Simulation summary

Formula & Space group & Functional & Mean Bader charge (Mg) [e] & Mean Bader charge (Rh) [e] & Mean Bader charge (Ag) [e] \\
\hline
Mg$_{4}$Rh$_{3}$Ag & I4/mmm & DFT-r2SCAN & 1.58 & -1.74 & -1.11 \\